DFT results

ordered Hf0.25Zr0.75O2 in Pmm2, no. 25 by DFT-r2SCAN -> lattice constant a 3.593 Å, lattice constant b 7.184 Å, lattice constant c 5.212 Å, density 7.160 g/cm³, mean distance to the nearest neighbour 2.068 Å, shortest distance from Hf to its first shell of neighbours 2.058 Å